| compound | symmetry | functional | result |
|---|---|---|---|
| Au6SnSb | I4/mmm | r2SCAN | Au-5d N(E_F) per eV per Au atom 0.051; Sn-5s N(E_F) per eV per Sn atom 0.066; Sn-5p N(E_F) per eV per Sn atom 0.25; Sb-5s N(E_F) per eV per Sb atom 0.026; Sb-5p N(E_F) per eV per Sb atom 0.31 |
| Ba3Cu2RuO9 | C2/m | r2SCAN+U | Ba-5d N(E_F) per eV per Ba atom 0.081; Cu-3d N(E_F) per eV per Cu atom 0.041; Ru-4d N(E_F) per eV per Ru atom 2.11; O-2p N(E_F) per eV per O atom 0.35 |
| Zn₂Sn | No. 44 | r2SCAN | Zn-3d N(E_F) per eV per Zn atom 0.009; Sn-5s N(E_F) per eV per Sn atom 0.042; Sn-5p N(E_F) per eV per Sn atom 0.47 |
| BaCaGa₃ | No. 63 | r2SCAN | Ba-5d N(E_F) per eV per Ba atom 0.60; Ca-3d N(E_F) per eV per Ca atom 0.47; Ga-4s N(E_F) per eV per Ga atom 0.010; Ga-4p N(E_F) per eV per Ga atom 0.70 |
| Ca3Zn9Ga2 | Immm | r2SCAN | Ca-3d N(E_F) per eV per Ca atom 0.51; Zn-3d N(E_F) per eV per Zn atom 0.007; Ga-4s N(E_F) per eV per Ga atom 0.038; Ga-4p N(E_F) per eV per Ga atom 0.36 |
| La₃ZnN | No. 127 | r2SCAN+rVV10 | La-5d N(E_F) per eV per La atom 1.03; La-4f N(E_F) per eV per La atom 0.082; Zn-3d N(E_F) per eV per Zn atom 0.017; N-2p N(E_F) per eV per N atom 0.047 |
| Sr₂Ni₂Ga₃ | No. 12 | r2SCAN | Sr-4d N(E_F) per eV per Sr atom 0.37; Ni-3d N(E_F) per eV per Ni atom 0.46; Ga-4s N(E_F) per eV per Ga atom 0.029; Ga-4p N(E_F) per eV per Ga atom 0.34 |
| MgZr₄InN₂ | No. 187 | r2SCAN | Zr-4d N(E_F) per eV per Zr atom 0.84; In-5s N(E_F) per eV per In atom 0.028; In-5p N(E_F) per eV per In atom 0.17; N-2p N(E_F) per eV per N atom 0.062 |
| La₉Sn₃C₂ | No. 164 | r2SCAN | La-5d N(E_F) per eV per La atom 0.90; La-4f N(E_F) per eV per La atom 0.11; Sn-5s N(E_F) per eV per Sn atom 0.010; Sn-5p N(E_F) per eV per Sn atom 0.28; C-2p N(E_F) per eV per C atom 0.11 |
| TiV2PtN | P4/mmm | r2SCAN | Ti-3d N(E_F) per eV per Ti atom 0.30; V-3d N(E_F) per eV per V atom 0.58; Pt-5d N(E_F) per eV per Pt atom 0.21; N-2p N(E_F) per eV per N atom 0.021 |
| LaMnC₂ | No. 38 | r2SCAN | La-5d N(E_F) per eV per La atom 0.32; La-4f N(E_F) per eV per La atom 0.040; Mn-3d N(E_F) per eV per Mn atom 0.28; C-2p N(E_F) per eV per C atom 0.088 |
| Sc₂ZrRh₃Si₃ | No. 38 | r2SCAN | Sc-3d N(E_F) per eV per Sc atom 0.48; Zr-4d N(E_F) per eV per Zr atom 0.75; Rh-4d N(E_F) per eV per Rh atom 0.48; Si-3p N(E_F) per eV per Si atom 0.25 |
| KNa2Hg4 | I4/mmm | r2SCAN | Hg-5d N(E_F) per eV per Hg atom 0.005 |
| CoCrTe6 | R-3 | r2SCAN | Co-3d N(E_F) per eV per Co atom 0.40; Cr-3d N(E_F) per eV per Cr atom 0.30; Te-5s N(E_F) per eV per Te atom 0.019; Te-5p N(E_F) per eV per Te atom 0.34 |
| Hf₆PtSn₂ | No. 189 | r2SCAN | Hf-5d N(E_F) per eV per Hf atom 0.73; Pt-5d N(E_F) per eV per Pt atom 0.16; Sn-5s N(E_F) per eV per Sn atom 0.009; Sn-5p N(E_F) per eV per Sn atom 0.18 |
| Ni₇As | No. 225 | r2SCAN | Ni-3d N(E_F) per eV per Ni atom 0.90; As-4s N(E_F) per eV per As atom 0.044; As-4p N(E_F) per eV per As atom 0.28 |
| Nb₂MnFe₃ | No. 194 | r2SCAN | Nb-4d N(E_F) per eV per Nb atom 0.86; Mn-3d N(E_F) per eV per Mn atom 0.71; Fe-3d N(E_F) per eV per Fe atom 0.52 |
| RhBi₃Te | No. 11 | r2SCAN+rVV10 | Rh-4d N(E_F) per eV per Rh atom 0.65; Bi-6s N(E_F) per eV per Bi atom 0.046; Bi-6p N(E_F) per eV per Bi atom 0.41; Te-5s N(E_F) per eV per Te atom 0.035; Te-5p N(E_F) per eV per Te atom 0.43 |
| Ba₂Pt₆InSi | No. 12 | r2SCAN | Ba-5d N(E_F) per eV per Ba atom 0.16; Pt-5d N(E_F) per eV per Pt atom 0.22; In-5s N(E_F) per eV per In atom 0.071; In-5p N(E_F) per eV per In atom 0.33; Si-3p N(E_F) per eV per Si atom 0.33 |
| Y₅Co₂Al₂ | No. 55 | r2SCAN | Y-4d N(E_F) per eV per Y atom 0.54; Co-3d N(E_F) per eV per Co atom 0.49; Al-3p N(E_F) per eV per Al atom 0.34 |
| YFe₂GaC | No. 63 | r2SCAN | Y-4d N(E_F) per eV per Y atom 0.31; Fe-3d N(E_F) per eV per Fe atom 0.60; Ga-4s N(E_F) per eV per Ga atom 0.018; Ga-4p N(E_F) per eV per Ga atom 0.28; C-2p N(E_F) per eV per C atom 0.19 |
| Sr2PtRuO6 | C2/m | r2SCAN | Sr-4d N(E_F) per eV per Sr atom 0.012; Pt-5d N(E_F) per eV per Pt atom 0.27; Ru-4d N(E_F) per eV per Ru atom 0.77; O-2p N(E_F) per eV per O atom 0.078 |
| ScMgIn | No. 194 | r2SCAN | Sc-3d N(E_F) per eV per Sc atom 1.30; In-5s N(E_F) per eV per In atom 0.007; In-5p N(E_F) per eV per In atom 0.49 |
| La₄AlSi | No. 160 | r2SCAN | La-5d N(E_F) per eV per La atom 0.96; La-4f N(E_F) per eV per La atom 0.080; Al-3p N(E_F) per eV per Al atom 0.33; Si-3p N(E_F) per eV per Si atom 0.22 |